With DFT-HSE06, we obtain for Cu2CdGeTe4 in I-42m a calculated lowest direct bandgap of 0.74 eV and a bandgap calculated with spin–orbit coupling (SOC) of 0.46 eV.
Calculations on Ag5KTe3 in P42/mnm, No. 136 with DFT-HSE06 yield a calculated lowest direct bandgap of 0.24 eV.